First-principles data

[GGA-PBE] ordered NiGe0.5Si0.5 (100) (space group Pmn21, #31), 6.8 Å thick: γ_surf = 1.59 J/m^2
[GGA-PBEsol] hexagonal La2O2S (10-11), 6.2 Å thick: calculated E_gap = 3.11 eV
[HSE] CdBe4S3Se2 (11-20) (space group R3m, #160), 7.2 Å thick: EA = 2.97 eV
[r²SCAN] TiGeSi2C2Sn2 (space group P3m1, #156): ΔH_f = 0.53 eV/atom